DFT results

crystal  space group  case  theory  remark  result  expt.
ZrNiGe  P4/nmm, no. 129  at 10 GPa  DFT-r2SCAN  -  mean density of states in a window of roughly ±0.2 eV centred on E<sub>F</sub> 0.464 states/eV per atom  -
In<sub>3</sub>Al<sub>2</sub>P<sub>2</sub>N<sub>2</sub>As  Pm, no. 6  +2% uniaxial strain along [001]  DFT-r2SCAN  -  volume per atom 19.7 Å³ per atom  -
thortveitite-type Sc2Ge2O7  C2/m  at 12 GPa  BEEF-vdW  -  absorption edge at α = 10 μm⁻¹ 5.090 eV; reflectivity at 589 nm 11.09 %; refractive index n (λ = 589 nm) 1.998; extinction coefficient k at 589 nm 0.000; refractive index n (λ = 193 nm) 2.497; extinction coefficient k at 193 nm 0.995  Sc2Ge2O7 (C2/m) at ambient pressure: refractive index = 1.847
Zr<sub>4</sub>Ru  R-3m, no. 166  on the lattice of Ti4Ru  DFT-r2SCAN  -  average nearest-neighbour interatomic distance 2.654 Å; average distance from the Zr site to its first coordination shell 2.866 Å  -
LiH<sub>4</sub>PCO<sub>3</sub>  P2<sub>1</sub>/c, no. 14  -  DFT (LDA)  doubtful  hole effective mass (harmonic mean over directions) 3.972 m₀  -
PbCdS2  P3m1  -  HSE06@PBE  -  computed VBM–CBM gap 1.83 eV  -
MgCd<sub>5</sub>ZnTe<sub>7</sub>  R3m, no. 160  -1% uniaxial strain along [11-20]  PET-OMAD-S (machine-learned potential)  -  strain energy E<sub>s</sub> 0.436 meV/atom; uniaxial stress (tension positive) -0.411 GPa  -
Li<sub>2</sub>YbGdF<sub>8</sub>  I-4, no. 82  -  SevenNet-0 (machine-learned potential)  -  volume per atom 12.4 Å³ per atom  -
C<sub>50</sub>H<sub>56</sub>F<sub>4</sub>N<sub>4</sub>O<sub>2</sub>  P-1, no. 2  -  r2SCAN+D3(BJ)  doubtful: it includes the strain energy of another functional's geometry  E<sub>f</sub> -0.16 eV per atom  -
InGaSbAs  Cm, no. 8  at 1.5 GPa  DFT-r2SCAN  -  volume per atom 28.0 Å³ per atom  -
LiBaYICl<sub>5</sub>  P1, no. 1  -  PET-OMat-S (machine-learned potential)  -  isotropic shear modulus μ (Hill approximation) 8.60 GPa; E<sub>VRH</sub> 22.74 GPa; Hill-averaged Poisson ratio 0.322; polycrystalline longitudinal sound velocity 3.244 km s⁻¹; isotropic aggregate V<sub>S</sub> 1.661 km s⁻¹; Debye temperature Θ<sub>D</sub> from the average sound velocity 174.8 K  -
In<sub>3</sub>GaS<sub>4</sub>Te<sub>2</sub>  Cm, no. 8  at 3 GPa  DFT-r2SCAN  -  maximum distance from Te to its first-shell neighbors 2.749 Å; volumetric change -9.859 %  -
Nb<sub>3</sub>In  P6<sub>3</sub>/mmc, no. 194  -  MS1  -  reflectivity at 589 nm 57.68 %; refractive index n (λ = 589 nm) 4.105; extinction coefficient k at 589 nm 3.569; refractive index n (λ = 193 nm) 1.647; extinction coefficient k at 193 nm 2.383  -
Pd<sub>2</sub>Au<sub>5</sub>AgHg  P-1, no. 2  P-1 order with 100% unlike pairs  DFT-PBEsol  -  E<sub>f</sub> -0.07 eV per atom  -
YMnCuSb<sub>2</sub>  I-4m2, no. 119  -  SevenNet-0 (machine-learned potential)  not the ground state  lowest optical phonon frequency at Γ (imaginary shown as negative) 49.06 cm-1  -
Nb4Ir3Pt  P2/m  at 7.5 GPa  DFT-r2SCAN  -  maximum distance from Pt to its first-shell neighbors 2.826 Å; volumetric change -2.604 %  -